| Formula | Symmetry | System | Method | Remark | Result |
|---|---|---|---|---|---|
| GaInCd2Ag2 | Pm, #6 | (001) in-plane biaxial strain of +2.4% | SCAN+rVV10 | - | density of states within about 0.2 eV of the Fermi level 0.316 states/eV per atom |
| AlPt5Ge | P4/mmm, #123 | lattice fixed to that of Pt5InGe | r²SCAN+SOC | - | density of states within about 0.2 eV of the Fermi level 0.484 states/eV per atom |
| Zr3Ti3Ga2 | P-6m2 | on the lattice of Zr3Ti3Sn2 | HSE06 hybrid DFT | doubtful: the average over energy may be far from the value at the Fermi level itself, and can even change the other way | density of states within about 0.2 eV of the Fermi level 0.353 states/eV per atom |
| Cu2As2O2SSe | P4mm, #99 | - | DFT-LDA | - | density of states within about 0.2 eV of the Fermi level 0.124 states/eV per atom |
| Ge2Si | I4/mmm, #139 | I4/mmm symmetry prior to optimization | HSE06 hybrid DFT | - | density of states within about 0.2 eV of the Fermi level 0.357 states/eV per atom; mean Fermi velocity 13.81 10⁵ m/s |
| B2 CoGa | Pm-3m | - | HISS | - | density of states within about 0.2 eV of the Fermi level 0.249 states/eV per atom; mean Fermi velocity 3.617 10⁵ m/s |
| Fe6CSi2 | P-62m, #189 | spin-restricted | PBEsol+SOC | - | density of states within about 0.2 eV of the Fermi level 1.545 states/eV per atom |
| Zr5Sc | Cm, #8 | under 2 GPa | r²SCAN-L | - | density of states within about 0.2 eV of the Fermi level 0.768 states/eV per atom |
| RuZr6TeSe | P-6, #174 | - | DFT (PBEsol) | - | density of states within about 0.2 eV of the Fermi level 0.804 states/eV per atom |
| PdCrP | P-62m, #189 | 120-degree spin ordering | DFT-LDA | - | density of states within about 0.2 eV of the Fermi level 0.858 states/eV per atom; largest spin moment on one atom 2.643 μB; energy relative to the parallel start 135.2 meV per Cr atom |
| Cu2Ge3 | P6_3/mmc, #194 | lattice fixed to that of Au2Ge3 | HSE06 hybrid DFT | - | density of states within about 0.2 eV of the Fermi level 0.414 states/eV per atom |
| Au2Cu3NiBi2 | Amm2 | - | HSE12+SOC | - | density of states within about 0.2 eV of the Fermi level 0.281 states/eV per atom |